Computed values

formula & symmetry & theory & result \\
\hline
HgCu$_{2}$GeTe$_{3}$Se & Cm & GGA-PBEsol & V/N 26.6 A^3/atom \\
Ru$_{3}$TaB & Pm-3m & r2SCAN meta-GGA & density of states within about 0.2 eV of the Fermi energy 0.253 states/eV per atom; free-carrier plasma energy averaged over all directions 3.816 eV; direction-averaged ρλ 18.46 10⁻¹⁶ Ω m² \\